DyGa2Sn14 in F-43m by phonons alone in r2SCAN, at 300 K -> mean free path of conduction electrons at 300 K with the r2SCAN meta-GGA 6.0 nm
Er3MgHg4 in Im-3m by phonons alone in r2SCAN, at 300 K -> mean free path of conduction electrons at 300 K with the r2SCAN meta-GGA 8.4 nm
ScZr4B4C3 in P3m1 by phonons alone in r2SCAN, at 300 K -> mean free path of conduction electrons at 300 K with the r2SCAN meta-GGA 5.7 nm
NdCoC2 in Amm2 by phonons alone in r2SCAN, at 300 K -> mean free path of conduction electrons at 300 K with the r2SCAN meta-GGA 5.3 nm
Heusler ScNi2Sn in Fm-3m by phonons alone in r2SCAN, at 300 K -> mean free path of conduction electrons at 300 K with the r2SCAN meta-GGA 3.7 nm
Pm5Ni2 in C2/c by phonons alone in r2SCAN, at 300 K -> mean free path of conduction electrons at 300 K with the r2SCAN meta-GGA 1.2 nm
MgTa2B6 in R-3m by phonons alone in r2SCAN, at 300 K -> mean free path of conduction electrons at 300 K with the r2SCAN meta-GGA 30.2 nm
KHg in P-1 by phonons alone in r2SCAN, at 300 K -> mean free path of conduction electrons at 300 K with the r2SCAN meta-GGA 9.8 nm